Simulation summary

bare Mo(110) slab, surface Mo atom (bonded to 10 Mo, and to N of the adsorbate; 0.1 Å above the adsorbate-free surface's top heavy atom; one of 4 alike) beside the adsorbed product of the step Ti(NMe2)4 → Ti(NMe2)3* + NMe2*, surface concentration Γ = 0.89 nm⁻² by PBEsol ΔSCF on r2SCAN+rVV10 geometries (remark: its lab check passed, but had no case like this; the product may have lower forms) -> Mo 3d5/2 binding energy (referenced to the Fermi level, calibrated to one measured line) 227.74 eV, XPS chemical shift of Mo 3d5/2 from the substrate component -0.15 eV
SiH2Cl adsorbed on Mo/Si-terminated tetragonal MoSi2(110) by rev-vdW-DF2 -> Bader net charge Q_ads -0.33 e, ΔΦ (after minus before adsorption) at one adsorbate per 1.25 nm² 0.31 eV, highest harmonic vibrational frequency of the adsorbate 2146 cm-1
gas-phase dissociation TeCl(NMe2) → TeCl + NMe2 by PBE0-D3(BJ)//ωB97X-D3(BJ) (remark: not checked against measurements) -> 0 K bond dissociation energy 1.90 eV
neutral Fe atom interacting with a neutral I atom in vacuum, collision: head-on, energy: CM frame, electronic state: lowest found by scalar-relativistic r2SCAN (remark: not checked against measurements) -> minimum internuclear distance at a collision energy of 1 eV 1.844 angstrom, minimum internuclear distance at a collision energy of 3 eV 1.762 angstrom, minimum internuclear distance at a collision energy of 10 eV 1.595 angstrom, minimum internuclear distance at a collision energy of 30 eV 1.380 angstrom, minimum internuclear distance at a collision energy of 100 eV 1.106 angstrom, minimum internuclear distance at a collision energy of 300 eV 0.866 angstrom
bare TiN(100), reaction [C2H5O]* + Ru(dmbd)(CO)3 → [C2H5O]Ru(dmbd)(CO)2* + CO (Ru(dmbd)(CO)3 = tricarbonyl(2,3-dimethylbutadiene)ruthenium) at a full inhibitor layer of ethanol (bound by EtOH → C2H5O* + ½ H2; 6.7 per nm²), 1.78 nm² cell, gas at 10 Pa by transition-state theory on optB88-vdW//r2SCAN+rVV10 (remark: not checked against measurements; from a constrained structure, not a true saddle; with estimated vibrations) -> lg(k/s⁻¹) for the reaction starting from the adsorbed state, 250 °C -42.4
gas-phase reaction NbEt5 + NH3 → NbEt4(NH2) + C2H6 by transition-state theory on r2SCAN-D4//PBE0-D3(BJ) (remark: not checked against measurements; the barrier from the reactants' complex may be much higher) -> lg(k′/s⁻¹) at 200 °C and 100 Pa coreactant partial pressure, pseudo-first-order -2.9, lg(k′/s⁻¹) at 300 °C and 100 Pa coreactant partial pressure, pseudo-first-order -2.0, lg(k′/s⁻¹) at 400 °C and 100 Pa coreactant partial pressure, pseudo-first-order -1.3
amorphous InGaZnO4 (cooled at 270 K/ps), O atom (neighbours Ga at 1.86 Å (which has 4 O), In at 2.10 Å (5 O), In at 2.15 Å (5 O)), defect-free, quenched sample 1 by HSE06 ΔSCF on r2SCAN geometries (remark: not checked against measurements; a learned potential made the glass) -> XPS chemical shift ΔEb of the O 1s level relative to its mean in the defect-free film -0.25 eV
the reactant complex of the gas-phase reaction RuO4 + SiF(OSiH3)3 → RuO3(OSi(OSiH3)3)F, singlet; second reactant: a molecular model of a fluoride; surface modeled: silica by ωB97X-D3(BJ) -> Si-F bond length (bond that breaks during the reaction) 1.60 angstrom, Mayer bond order of the Si–F bond broken in the reaction 1.12, d(Ru–F) for the bond formed by the reaction 3.10 angstrom, Mayer bond order of the Ru–F bond formed in the reaction 0.04, d(Si–O) for the bond formed by the reaction 3.27 angstrom, Mayer bond order of the Si–O bond formed in the reaction 0.00
the gas-phase dissociative ionization e⁻ + AlMe2(AsH3) → AlMe2 + AsH3⁺ + 2 e⁻ by CCSD(T)//ωB97X-D3(BJ) (remark: not checked against measurements) -> 0 K thermochemical threshold energy 9.98 eV
gas-phase reaction Se(SH)2 → Se(SH) + SH by CCSD(T)//PBE0-D3(BJ) (remark: not checked against measurements) -> bond-breaking enthalpy at 298 K 209.5 kJ/mol
gas-phase dissociative electron attachment e⁻ + P(OEt)3 → P(OEt)2⁻ + OEt by B2GP-PLYP-D3(BJ)//ωB97X-D3(BJ) (remark: not checked against measurements; a structure keeps a stray imaginary mode) -> 0 K thermochemical threshold energy 3.41 eV
MnP-type PtSi(010) with one adsorbed O atom per cell, 134 Å² surface cell by DFT (r2SCAN) (remark: not checked against measurements) -> k∥-conserving fraction of electron reflection 0.52, fraction of electron reflection that is interband 0.42